r2SCAN+rVV10 run on tarbuttite (Zn2(PO4)(OH)) finished: E_form = -2.0 eV/atom
r2SCAN run on Li2MgAu (F-43m) finished: E_form = -0.4 eV/atom
r2SCAN+rVV10 run on Pd3As5Br21 (P-1) finished: E_form = -0.4 eV/atom
r2SCAN+U run on Ni6Fe2O9 (P-31m) finished: E_form = -1.3 eV/atom
r2SCAN+rVV10 run on BaReO3Cl3 (P31c) finished: E_form = -2.0 eV/atom
r2SCAN run on MgBe2O3 (Cc) finished: E_form = -2.8 eV/atom
r2SCAN+rVV10 run on RbKIn2Se4 (P4/mcc) finished: E_form = -1.1 eV/atom
r2SCAN+rVV10 run on Rb3MgH5 (I4/mcm) finished: E_form = -0.3 eV/atom
r2SCAN run on FeSiS3 (R3c) finished: E_form = -0.5 eV/atom
r2SCAN run on ScMoN2 (P63/mmc) finished: E_form = -1.2 eV/atom
r2SCAN+rVV10 run on Gd(OH)3·H2O (Pmn21) finished: E_form = -1.8 eV/atom
r2SCAN run on CsRbCu2O2 (Immm) finished: E_form = -1.1 eV/atom
r2SCAN run on RbPbF3 (Pmmn) finished: E_form = -2.7 eV/atom
r2SCAN run on ScPt2Si2 (Pbcm) finished: E_form = -1.0 eV/atom
optB86b-vdW run on BiCuSBr2 (Cmcm) finished: E_form = -0.5 eV/atom
r2SCAN run on LaZnGa (P63/mmc) finished: E_form = -0.6 eV/atom
r2SCAN+U run on Ni7In2Si8O26 (P-1) finished: E_form = -2.3 eV/atom
r2SCAN+rVV10 run on LiMnP (Pnma) finished: E_form = -0.7 eV/atom
r2SCAN run on RhBC3N3(CN) (Amm2) finished: E_form = 0.2 eV/atom
r2SCAN+rVV10 run on KRe3O2N4 (Amm2) finished: E_form = -0.8 eV/atom
HSE06 run on BiB2O3F3 (P1) finished: E_form = -2.4 eV/atom
r2SCAN+rVV10 run on PdTa2S5 (C2/m) finished: E_form = -1.0 eV/atom
r2SCAN run on Li2B3N3Se (P321) finished: E_form = -1.3 eV/atom
r2SCAN+rVV10 run on ZrBrCl (C2/m) finished: E_form = -1.7 eV/atom
r2SCAN run on ZrReB (Pmma) finished: E_form = -0.5 eV/atom
r2SCAN run on CrIrSi (Pnma) finished: E_form = -0.6 eV/atom
r2SCAN+rVV10 run on RbGaRh2Se6 (C2/m) finished: E_form = -0.6 eV/atom
r2SCAN+U run on Co3TiO5 (C2) finished: E_form = -1.8 eV/atom
r2SCAN run on CaTi4O9 (P4/m) finished: E_form = -3.2 eV/atom
r2SCAN+rVV10 run on K2Mg(CO3)2 (P63mc) finished: E_form = -2.1 eV/atom
r2SCAN run on SrO (P3m1) finished: E_form = -2.8 eV/atom; vs observed: SrO (rock salt, Fm-3m): formation enthalpy = -141 kcal/mol
r2SCANh run on NaLi2BeAlS4 (P21), non-spin-polarized finished: E_form = -1.4 eV/atom